Simulation summary

Within r2SCAN+U, Li4FeNbTe2O12 in P1, No. 1 is found to have a number of 5p electrons per tellurium atom in filled states of 1.2, a normalized first moment of the occupied Te 5p projected density of states about the VBM of -5.60 eV, a number of 2p electrons per oxygen atom in filled states of 5.1 and a normalized first moment of the occupied O 2p projected density of states about the VBM of -2.41 eV.